Computed values

formula  space group  case  method  result
ScTiSnN  P63mc  neutral Ti-on-Sn antisite, 32-atom cell, from the pure elements  PBEsol  formation energy 1.4 eV
U$_{2}$Ni$_{2}$Sn  P4/mbm  Co$_\text{Ni}$ center, doped with 25% cobalt  MS-B86bl  N(E) within ~0.4 eV of E$_{F}$ 1.803 states/eV per atom; spin polarization near the Fermi level 22.78 %; total magnetization of the cell 2.237 Bohr magnetons; maximum local spin moment 0.610 Bohr magnetons